Computed values

## monoclinic Cu2MoO6 (P2/c, monoclinic)
r²SCAN results
D_calc: 4.41 g cm⁻³
energy above the convex hull of competing phases: 137 meV per atom
cohesive energy: 4.52 eV per atom

## rhombohedral IrSiTe (R-3m, rhombohedral), NSP calculation
r2SCAN+rVV10 results
D_calc: 9.77 g cm⁻³
cohesive energy: 5.43 eV per atom
density of states at the Fermi level: 0.49 per eV per atom